Formula	Space group	Case	Method	Electron affinity (EA) [eV]
tetragonal ordered Sr0.75Ca0.25S (110)	P4/mmm	14.7 Å slab	vdW-DF2	2.45
PdPS	P213	(001) surface, 11.6 Å film	PBEsol	5.13
rhombohedral CaLa2ZrO6 (11-20)	R-3	11.9 Å slab	PBEsol	1.85
MgAl2Se4	-	In substituting for Al in a sheet, 1 in 8	HISS	3.43
monoclinic Pb2Ti3O8 (110)	C2/m	5.3 Å slab	HISS	2.16
orthorhombic SrO4Cl2	Ccce	nanosheet, 2-layer slab	HSE06+D3	1.02
triclinic ZnVO3 (001)	P-1	19.9 Å slab	r2SCAN+rVV10	4.32
monoclinic NaO4I (001)	C2/c	5.9 Å slab	PBEsol	5.88
Pb3S2I2	C2/m	(001) surface, 16.2 Å film	PBEsol	3.88
BiTaO4	Cm	(010) surface, 7.9 Å film	HSE06	2.95
monoclinic B5P2AsSb2 (100)	C2	15.3 Å slab	rVV10	4.54
MgScGa	-	(110) thin film, t ≈ 9 Å, outermost Sc atoms replaced with Lu	PBEsol	3.33